Computed values

Crystal  Space group  System  Functional  Calculated band-gap energy [eV]
CoPTe(010)  P2_1/c, No. 14  film thickness 11.5 Å  HSE06  0.2
Ru2PtNiAl4(11-20)  R-3m, No. 166  film thickness 8.4 Å  HSE03  0.0
Hf2Zr2Nb3N7  C2/m  (100) surface, 9.9 Å film  HSE06  0.0
RuFeP4  P2/m, No. 10  -  HSE06  1.1